{"formula": "Ti5In4Ga", "sg": "P4/mmm", "case": "(101) surface, 11.6 Å film", "xc": "HSE06", "density of states within about 0.2 eV of the Fermi energy [states/eV per atom]": 0.571}
{"formula": "B3N2P", "sg": "C222", "case": "S substituting for N (site 3 of 3), 1 in 8", "xc": "GFN1-xTB (tight binding)", "calculated max. energy gap near EF [eV]": 1.232, "calculated energy gap between occupied and unoccupied states [eV]": 0.000}
{"formula": "AlSr", "case": "slab model of the (11-20) surface, ~9 Å thick, outermost Al replaced by Ga", "xc": "BEEF-vdW", "density of states within about 0.2 eV of the Fermi energy [states/eV per atom]": 1.013}
{"formula": "Cd2Mg2Cs4SbAs3", "sg": "#42", "xc": "LDA", "E_form [eV atom⁻¹]": -0.67}
{"formula": "NiPt3", "sg": "#47", "xc": "HSE06", "calculated bandgap [eV]": 0.00}
{"formula": "TiAgCu4", "sg": "F-43m", "case": "neutral Cu vacancy, 24-atom cell", "xc": "PBEsol", "density of states within about 0.4 eV of the Fermi energy [states/eV per atom]": 0.602}
{"formula": "Ru4Nb3Ta", "sg": "#123", "case": "(110) surface, slab thickness = 6.4 Å", "xc": "r2SCAN", "calculated bandgap [eV]": 0.00}
{"formula": "Ga2Au8Mg", "sg": "#2", "case": "neutral Au-site vacancy (V(Au)) (site 1 of 4), 33-atom supercell", "xc": "LDA", "density of states within about 0.4 eV of the Fermi energy [states/eV per atom]": 0.266}
{"formula": "Sn3TaS2Se6", "sg": "#10", "case": "2D form, 1L", "xc": "HSE06+D3(BJ)", "density of states within about 0.2 eV of the Fermi energy [states/eV per atom]": 0.115}
{"formula": "AlFe3Ge", "case": "slab model of the (10-11) surface, ~8 Å thick, indexed on the ordered crystal's axes", "xc": "HSE06", "calculated bandgap [eV]": 0.00}
{"formula": "Nb3TaO8", "sg": "#71", "xc": "MACE-MPA-0 (machine-learned potential)", "cell volume per atom [A^3/atom]": 12.2}
{"formula": "ReNa2I6", "sg": "#162", "xc": "LDA", "remark": "not the ground state", "net magnetic moment μ [Bohr magnetons per atom]": 0.33}
{"formula": "MnFrF3", "sg": "#221", "xc": "MGGAC", "largest local spin magnetic moment μ_spin [Bohr magnetons]": 4.645}
{"formula": "HfAg2Cl6", "case": "2D form", "xc": "HSE06", "electron affinity (EA) [eV]": 3.78}
{"formula": "Ba2Ag6As5", "sg": "I4/mmm", "xc": "BEEF-vdW", "density of states within about 0.4 eV of the Fermi energy [states/eV per atom]": 0.238}
{"formula": "Ga7Cu5Sc", "sg": "#5", "case": "neutral C in an interstitial position (C(i)), pure-element reservoirs, 26-atom supercell", "xc": "r2SCAN", "E_f [eV]": 2.90}
{"formula": "Ga3PdSr3", "sg": "#2", "case": "neutral Ga-site vacancy (V(Ga)) (next to 2 Ga), 28-atom supercell", "xc": "PBEsol", "density of states within about 0.4 eV of the Fermi energy [states/eV per atom]": 0.725}
{"formula": "MgSn3O4", "case": "neutral Mg vacancy in a sheet, 32-atom cell, from the pure elements", "xc": "r2SCAN", "E_f [eV]": 5.04}
{"formula": "Li4Cs2AsSb", "sg": "#25", "case": "neutral Sb-site vacancy (V(Sb)), pure-element reservoirs, 32-atom supercell", "xc": "PBEsol", "E_f [eV]": 3.50}
{"formula": "SnMoSe4", "sg": "Cm", "xc": "mBEEF", "density of states within about 0.2 eV of the Fermi energy [states/eV per atom]": 0.427}
{"formula": "Pt4Rh", "sg": "#166", "case": "(0001) surface, slab thickness = 11.2 Å", "xc": "AM05", "density of states within about 0.2 eV of the Fermi energy [states/eV per atom]": 1.917}
{"formula": "AgCo", "sg": "#156", "case": "(11-20) surface, slab thickness = 4.0 Å", "xc": "HSE06", "calculated bandgap [eV]": 0.00}
{"formula": "NiZr3", "sg": "#63", "case": "Zn on the Ni site (Zn(Ni)), 1 in every 6 substituted", "xc": "r2SCAN", "substitution energy [eV]": 0.71}
{"formula": "PtSSe", "sg": "Cm", "case": "sheet, 2 layers", "xc": "HSE06+D3", "remark": "doubtful", "ionization potential [eV]": 5.91}
{"formula": "Mn5B2Ge", "sg": "#69", "case": "S on the B site (S(B)), 1 in every 8 substituted", "xc": "r²SCAN+rVV10", "density of states within about 0.4 eV of the Fermi energy [states/eV per atom]": 0.541, "largest local spin magnetic moment μ_spin [Bohr magnetons]": 2.918}
{"formula": "Sn4La10O3", "sg": "#139", "xc": "r2SCAN", "density of states within about 0.4 eV of the Fermi energy [states/eV per atom]": 0.844}
{"formula": "Al7Ga5", "sg": "#12", "case": "(100) surface, slab thickness = 13.1 Å", "xc": "HSE06", "work function [eV]": 4.26}
{"formula": "Ga3Ir2Sc3", "sg": "#157", "case": "Hf on the Sc site (Hf(Sc)), 1 in every 9 substituted", "xc": "PBEsol", "substitution energy [eV]": 0.05}
{"formula": "Bi2NiAu", "sg": "#164", "case": "neutral Bi-site vacancy (V(Bi)), pure-element reservoirs, 36-atom supercell", "xc": "HSE06", "remark": "doubtful: it includes the strain energy of another functional's geometry", "E_f [eV]": 1.54}
{"formula": "NiPd4Mg5", "sg": "#123", "xc": "PBEsol", "bulk modulus B0 [GPa]": 104}
{"formula": "Pt4CaP2", "sg": "#136", "xc": "LDA", "density of states within about 0.4 eV of the Fermi energy [states/eV per atom]": 0.457}
{"formula": "VMoS2Se2", "sg": "#187", "xc": "r²SCAN+D3(BJ)", "lattice parameter along the a axis [Å]": 3.243, "unit-cell parameter c [Å]": 12.47}